Compound  Symmetry  Method  Remark  Result
Cs3TlFe2Cl8  C2  HSE  -  calculated smallest valence-to-conduction band separation at the same k-point 3.83 eV; calculated energy gap including spin-orbit interaction 3.76 eV
GaSbF6  C2/m  HSE  -  calculated smallest valence-to-conduction band separation at the same k-point 5.53 eV; calculated energy gap including spin-orbit interaction 4.94 eV; calculated minimum direct band gap with spin-orbit coupling 5.46 eV
Ba3Al2N4  C2/c  r²SCAN  -  calculated smallest valence-to-conduction band separation at the same k-point 1.77 eV
Sr4GeAs4  P-43n  HSE  -  calculated smallest valence-to-conduction band separation at the same k-point 1.41 eV; calculated energy gap including spin-orbit interaction 1.32 eV
Cs2MgMnCl6  Fm-3m  HSE  -  calculated smallest valence-to-conduction band separation at the same k-point 5.13 eV
C16H12CuN4O4  C2/c  r2SCAN+rVV10  -  calculated smallest valence-to-conduction band separation at the same k-point 1.21 eV
magnesium hafnate  Pnma  r²SCAN  -  calculated smallest valence-to-conduction band separation at the same k-point 5.18 eV; calculated energy gap including spin-orbit interaction 5.14 eV
C12H8Cu3N14O6  P-1  HSE  -  calculated smallest valence-to-conduction band separation at the same k-point 3.18 eV
Co2CrO5  C2/c  HSE  -  calculated smallest valence-to-conduction band separation at the same k-point 1.53 eV
Ba3Ca2As4  C2/m  HSE  -  calculated smallest valence-to-conduction band separation at the same k-point 0.40 eV; calculated energy gap including spin-orbit interaction 0.31 eV; calculated minimum direct band gap with spin-orbit coupling 0.38 eV
CaCu2F11  I4/mcm  HSE  -  calculated smallest valence-to-conduction band separation at the same k-point 2.48 eV
Li4PtCrO6  C2  HSE  -  calculated smallest valence-to-conduction band separation at the same k-point 1.95 eV; calculated energy gap including spin-orbit interaction 1.78 eV
Nd4B4O11F2  C2/c  HSE  4f levels left out  calculated smallest valence-to-conduction band separation at the same k-point 6.97 eV
Cu6As4S9  P1  HSE  -  calculated smallest valence-to-conduction band separation at the same k-point 1.14 eV; calculated energy gap including spin-orbit interaction 1.09 eV
TaAt4  C2/m  r2SCAN+rVV10  -  calculated smallest valence-to-conduction band separation at the same k-point 0.35 eV; calculated energy gap including spin-orbit interaction 0.00 eV
Ag2HgTcF8  P2/m  HSE  -  calculated smallest valence-to-conduction band separation at the same k-point 2.88 eV